## ZrHfO₄ (Pc, #7), Mg_Hf–Ta_Hf complex, polar orthorhombic phase, Hf and Zr in alternate (001) planes, charge -1, atom: Mg with 7 O at 2.05 to 2.49 Å, part of the defect
r2SCAN ΔSCF results
remark: such values missed their lab check, which had only other elements; the frozen core may make Mg's shifts 10 to 20% too large
Mg 2p core-level shift with respect to Mg_Hf in the -2 charge state: 0.22 eV
initial-state component of the Mg 2p XPS chemical shift, referenced to magnesium substituting for hafnium in the -2 charge state: 0.21 eV
core-hole screening contribution to the Mg 2p binding-energy shift with respect to substitutional Mg_Hf with charge -2: 0.01 eV